First-principles data

## In$_4$SeS$_3$ (Pm)
HSE06@PBE results
remark: doubtful
computed bandgap energy: 1.4 eV